DFT results

When F at a vacancy trap on the Zr sublattice of zirconium mononitride (ZrN) (Fm3̄m, No. 225) (F with 3 Zr and 4 N neighbors) is calculated with r²SCAN+rVV10 on rescaled r²SCAN geometries (remark: not checked against measurements), the ZPE-uncorrected E_bind(F_i–vacancy) with attraction taken as positive is 1.44 eV and the trapping energy of interstitial fluorine at the vacancy (positive if trapping is favourable, including r2SCAN zero-point energy) is 1.46 eV.
When a two-atom system of uncharged Kr and I in free space (lowest state found, head-on (180° c.m. scattering), c.m. energies) is calculated with scalar-relativistic MP2 (remark: not checked against measurements), the closest-approach distance at 1000 eV is 0.694 angstrom and the closest-approach distance at 3000 eV is 0.4858 angstrom.
When *SiH₂Br → *SiH₂ + *Br on t-WSi₂(112) (tetragonal phase, Si-terminated) is calculated with rev-vdW-DF2 (remark: this method missed its lab check), the activation barrier relative to the adsorbed reactant is 0.41 eV.
We ran HSE06 on r²SCAN+rVV10 geometries on antipolar orthorhombic (Pbca) Hf0.5Zr0.5O2 with Sb on 6.25% of the cation sites and compensating vacancies on 1.56% of the O sites (stress-free, one quasi-random Hf15Zr15Sb2O63 cell) (remark: not checked against measurements) and found that its highest occupied electronic level measured from that of the polar Pca2_1 structure, with energies lined up at the anions is 0.04 eV and its E_CBM − E_CBM(polar Pca21 phase), aligned at the anions is -0.08 eV.
We ran rev-vdW-DF2 on Al/Rh-terminated RhAl(110) with adsorbed AlF and found that its ΔZPE_ads is 0.05 eV, its Bader charge on the adsorbate (net) is 0.93 e, its work-function difference between the surface with and without the adsorbate, one adsorbate per 1.01 nm² is 0.42 eV and its wavenumber of the stiffest harmonic adsorbate mode is 829 cm^-1.
We ran r²SCAN+rVV10 on Mg and Zr co-doped wurtzite GaN (16.7% and 16.7% of cation sites, respectively) ((0001) film, 0% epitaxial strain, one Ga₃₂Mg₈Zr₈N₄₈ SQS supercell, single-domain state) (remark: not checked against measurements) and found that its C11 is 282 GPa, its C12 is 133 GPa, its C13 is 112 GPa, its C33 is 245 GPa and its C44 is 77 GPa.
We ran harmonic transition-state theory on optB88-vdW//rev-vdW-DF2 on the reaction AlHBr2* → AlBr2* + H* on Al-terminated Al3Ti(110) (remark: the same calculation in rev-vdW-DF2 missed its lab check on barriers) and found that its log10 of the forward rate coefficient in s⁻¹ at 200 °C is 9.5, its log10 of the forward rate coefficient in s⁻¹ at 300 °C is 10.2, its log10 of the forward rate coefficient in s⁻¹ at 400 °C is 10.7, its lg(k_rev/s⁻¹) at 300 °C, site-normalised, unit coverages is 10.4 and its log₁₀ of the surface reaction probability per collision from the gas phase at 300 °C is 0.0.
We ran transition-state theory on r²SCAN+rVV10 (no better than guessing on published processes) on the initial uptake of tetrakis(dimethylamido)hafnium after the inhibitor trimethoxy(propyl)silane (100 Pa; a full layer wherever it stays) on clean Pt(111) surface versus an a-HfO₂ surface with 6.7 OH groups per nm² (p_precursor = 10 Pa) (remark: this method missed its lab check on sticking probabilities; first steps on ideal surfaces, not a film's selectivity; one patch of a glass that a learned potential made; the limits are for a further step that takes 1 s or no time; this approach missed its lab check on selectivity; uptake on Pt(111) is rough) and found that its log10 uptake-rate ratio, Pt(111) over HfO₂, at 150 °C (lower bound) is 7.8 and its upper limit of log10(R_Pt(111)/R_HfO₂) for uptake at 150 °C is 19.6.
When *CH₃N → *CH₃ + *N on t-MoSi₂(112) (tetragonal phase, Si-terminated) is calculated with harmonic transition-state theory on optB88-vdW//rev-vdW-DF2 (remark: the same calculation in rev-vdW-DF2 missed its lab check on barriers), the log10 of the forward rate coefficient in s⁻¹ at 200 °C is -6.1, the log10 of the forward rate coefficient in s⁻¹ at 300 °C is -2.5 and the log10 of the forward rate coefficient in s⁻¹ at 400 °C is 0.0.
We ran RPBE//rev-vdW-DF2 on adsorbed CH₃NH on W(110) (remark: the same calculation in rev-vdW-DF2 missed its lab check) and found that its reaction energy to form it from the gases CH₄, NH₃ and H₂ is 0.38 eV.
We ran rev-vdW-DF2 on MoOBr₂ on the Si-terminated (110) surface of Mo₃Si and found that its maximum Mo–Br bond distance in the adsorbate is 2.81 angstrom and its intra-adsorbate Mo–O bond length is 2.04 angstrom.
When a pair made of hafnium-site magnesium and oxygen-site carbon in monoclinic hafnia (P2₁/c, No. 14) (minimum-energy configuration at every charge state) is calculated with DD-r²SCAN (remark: the supercell may bias an open shell's anisotropy; not checked against measurements), the lowest principal value of the defect elastic dipole, q = +1, Fermi energy at the valence-band maximum (expansion positive) is -7.9 eV, the intermediate principal value of the elastic dipole tensor (positive = expansive) for charge state +1, Fermi level at the VBM is -5.6 eV and the maximum eigenvalue of the elastic dipole tensor Pij for q = +1 and EF = E_VBM (positive = expansive) is 7.5 eV.
When the reaction GeH4(g) → GeH3* + H* (dissociative adsorption) at the two atoms of one dimer (bare Si and bare Si) on adsorbate-free Si₀.₂₅Ge₀.₇₅(001)-(2×1) (2.51 nm² supercell) is calculated with r²SCAN+rVV10 (remark: one random arrangement of the alloy), the Ge-Si internuclear distance across the new bond in the optimized product structure is 2.37 angstrom and the H-Si internuclear distance across the new bond in the optimized product structure is 1.49 angstrom.
When 2H-WS2 (P63/mmc) with V on 2% of the W sites (3.7×10²⁰ cm⁻³) (bulk layered crystal, periodic array of neutral dopants, at the undoped r2SCAN+rVV10 lattice, no spin-orbit coupling) is calculated with LAK on r²SCAN+rVV10 geometries (remark: not checked against measurements), the depth of the Fermi level below the VBM is 0.250 eV and the energy difference between the conduction band edge and the Fermi level (Ec − EF) is 1.408 eV.
We ran ωB97M-V//ωB97X-D3(BJ) on the gas-phase dissociative ionization e⁻ + Ta(NtBu)(OH)3 → Ta(NtBu)(OH)2 + OH⁺ + 2 e⁻ (remark: not checked against measurements) and found that its 0 K thermochemical threshold energy is 18.38 eV.
We ran HSE06 on hafnium-site yttrium in CdI2-type hafnium disulphide and found that its d_min(Y–S), q = -1 is 2.66 angstrom and its yttrium displacement from the lattice site in the -1 charge state is 0.00 angstrom.
We ran optB88-vdW//rev-vdW-DF2 on the reaction iPr-dad* → CH3CH(CH3)NCHCNCH(CH3)CH3* + H* on Si-terminated NiSi2(111) (iPr-dad: 1,4-diisopropyl-1,4-diazabutadiene) (remark: not checked against measurements) and found that its energy change of the surface reaction, each species adsorbed on its own is 0.55 eV.
We ran B2GP-PLYP-D3(BJ)//ωB97X-D3(BJ) on the gas-phase EI fragmentation pathway Mo(C₄H₆)(CO)₃ + e⁻ → [Mo(C₄H₆)(CO)₂]⁺ + CO + 2e⁻ (ligand: butadiene) (remark: not checked against measurements; a ground state's spin is unsure) and found that its 0 K thermochemical threshold energy is 9.24 eV.
When the reaction CH3C(O)CHC(CH2)O* → CH2C(O)CHC(CH2)O* + H* on Ni/Si-terminated NiSi(010) (axes b < a < c) is calculated with harmonic transition-state theory on RPBE//rev-vdW-DF2, the log10 of the forward rate coefficient in s⁻¹ at 200 °C is 2.3, the log10 of the forward rate coefficient in s⁻¹ at 300 °C is 4.1, the log10 of the forward rate coefficient in s⁻¹ at 400 °C is 5.4 and the lg(k_rev/s⁻¹) at 300 °C, site-normalised, unit coverages is 5.3.
We ran r²SCAN on r²SCAN+rVV10 geometries on a surface O atom (bonded to 3 Al, and to Ga of the adsorbate; 2.0 Å below the adsorbate-free surface's top heavy atom) beside intact adsorbed GaMe3 on am-Al₂O₃ with a surface F concentration of 7.2 at./nm² (at a coverage of 0.90/nm²) (remark: one small patch, and a learned potential made the glass; the surface is metastable, as it has a lower form; at best metastable, as a reacted form is lower; a bond of the surface opens) and found that its Q_Bader of O (ground state) is -1.64 e and its Bader charge of O with the core hole (hole charge included) is -0.96 e.
When a free-standing (111) film of 3 cation layers cut from cubic P-43m ZrO2 (bare, held to its symmetry) is calculated with one-shot HSE06 on r²SCAN+rVV10 orbitals and geometries (remark: not checked against measurements), the bulk energy of the parent phase with respect to monoclinic P21/c bulk is 126.6 meV per cation.
We ran RPBE on rescaled PBEsol geometries on cobalt (Co) (Fm3̄m, No. 225) (remark: not checked against measurements) and found that its bulk ballistic G/A along [011] (T = 300 K) is 1.59 ×10¹⁵ S/m².
We ran scalar-relativistic MP2 on a two-atom system of uncharged P and K in free space (lowest state found, head-on (180° c.m. scattering), c.m. energies) (remark: not checked against measurements) and found that its closest-approach distance at 1000 eV is 0.4373 angstrom and its closest-approach distance at 3000 eV is 0.2761 angstrom.
When the gas-phase dissociative electron attachment e⁻ + Mo(MeCp)(CO)2 → Mo(CO)2 + MeCp⁻ is calculated with PBE0-D3(BJ)//ωB97X-D3(BJ) (remark: not checked against measurements; a ground state's spin is unsure), the 0 K thermochemical threshold energy is 2.73 eV.
When the reaction AlMe2(OiPr) → C5H12AlO* + H* (by C-H scission, on the surface's metal atoms; AlMe2(OiPr) = isopropoxodimethylaluminium) on bare TiN(100) (1.16 nm² cell) is calculated with r²SCAN+rVV10, the Bader charge on the reacting Ti atom in the transition state is 1.86 e, the Bader charge on the reacting C atom in the transition state is -1.05 e and the Bader charge on the reacting H atom in the transition state is -0.26 e.
When the 42 In atoms in amorphous phase of In-Ga-Zn-O with 3:1:1 cation stoichiometry (quenched, defect-free, sample ID 1) is calculated with LAK on r²SCAN geometries (remark: such values missed their lab check, which had only other elements; a learned potential made the glass), the all-site mean magnitude of C_Q (e²qQ/h) for ¹¹⁵In is 184 MHz, the mean absolute ¹¹⁵In C_Q of the 21 InO5 sites is 179 MHz and the mean absolute ¹¹⁵In C_Q of the 20 InO6 sites is 182 MHz.
We ran HSE06 + Boltzmann transport with a constant mean free path on CdPb₃Zr₅ (P6₃/mcm, No. 193) (r2SCAN-optimized geometry) (remark: the same calculation in r2SCAN missed its lab check; so anisotropic that a polycrystal's value can lie far from the mean) and found that its ordinary RH (B ∥ a, B → 0, 295 K) is -5.41 ×10⁻¹⁰ m³/C, its ordinary Hall coefficient R0 in the low-field limit (T = 295 K, H ∥ c, negative for electrons) is 14.2 ×10⁻¹⁰ m³/C and its ordinary RH at 295 K (low-field limit, directional average, negative if electron-like) is 1.11 ×10⁻¹⁰ m³/C.
When the 36 In atoms in amorphous phase of In-Ga-Zn-O with 3:1:2 cation stoichiometry (quenched, defect-free, sample ID 5) is calculated with LAK on r²SCAN geometries (remark: such values missed their lab check, which had only other elements; a learned potential made the glass), the all-site mean magnitude of C_Q (e²qQ/h) for ¹¹⁵In is 194 MHz, the mean absolute ¹¹⁵In C_Q of the 4 InO4 sites is 238 MHz, the mean absolute ¹¹⁵In C_Q of the 20 InO5 sites is 192 MHz and the mean absolute ¹¹⁵In C_Q of the 12 InO6 sites is 184 MHz.
When gaseous ClNO2⁺ (doublet, in loosely held pieces, cation of: nitryl chloride) is calculated with ωB97X-D3(BJ), the net Hirshfeld charge on the N atom is 0.50 e, the q_Hirshfeld per O atom is 0.21 e, the net Hirshfeld charge on the Cl atom is 0.07 e, the Hirshfeld spin on N is 0.00, the Hirshfeld spin population per O atom is 0.00 and the Hirshfeld spin on Cl is 1.00.
We ran r²SCAN-D4//rev-vdW-DF2 on solid Pd(C12H28NP2Te2)2 (C12H28NP2Te2 has SMILES CC(C)P(=[Te])(N=P([Te-])(C(C)C)C(C)C)C(C)C) (molecular crystal, space group P-1, 1 formula unit per primitive cell) (remark: the same calculation in rev-vdW-DF2 missed its lab check on differences between like compounds) and found that its electronic energy change on sublimation (no vibrational terms) is 196.9 kJ/mol, its molar enthalpy of sublimation at T = 298 K, taken as the electronic sublimation energy minus 2RT is 191.9 kJ/mol and its DFT-D4 dispersion term in the electronic sublimation energy is 139.6 kJ/mol.
We ran PBEsol + Landauer transport on the fcc Cu(111) / B20 CoSi(001) junction (listed from the bottom up, matched at 14:4 surface cells, strained by up to 0.5%, each crystal's close-packed rows turned from the last one's by 8°) (remark: the same calculation in r2SCAN missed its lab check on sharp joins of pure metals; an idealized interface; sensitive to the cell, as the crystal has few channels; its magnetic state is unsure) and found that its AR_↑ is 45.8 fΩ m² and its AR_↓ is 45.7 fΩ m².
When the gas-phase reaction SiHF3 → SiF2 + HF is calculated with transition-state theory on ωB97M(2)//PBE0-D3(BJ) with Lindemann falloff (remark: the same calculation in ωB97M-V missed its lab check on main-group rates), the log10 of the rate coefficient in s⁻¹ at 300 °C with N₂ as bath gas at 100 Pa is -19.2.